Computed values

compound; space group; system; theory; remark; result
tetragonal TaZn3; P4/mmm, #123; -; HSEsol+SOC; -; density of states within about 0.2 eV of the Fermi level 0.201 states/eV per atom
trigonal HfIn2Zr3; P-3m1, #164; -; revTPSS; doubtful: it includes the strain energy of another functional's geometry; formation energy -0.3 eV/atom
ZrAuAg; I4mm; -; DFT (r2SCAN); -; volume 19 Å³/atom
Sr2OS; R-3m; on the lattice of Ba2OS; DD-RSH-CAM; -; calculated band gap 4.1 eV